First-principles data

TlMoF₆ (space group Immm) by r²SCAN+U -> enthalpy of formation -2.51 eV atom⁻¹
Cs2Au2SnS4 (space group Fddd) by PBE -> enthalpy of formation -0.73 eV atom⁻¹
RbNbTeO₆ (space group Imma) by r²SCAN -> magnetic moment 0.00 μB per atom
UO (space group R-3m) by r²SCAN+U -> G 66.1 GPa, Young's modulus of elasticity 170 GPa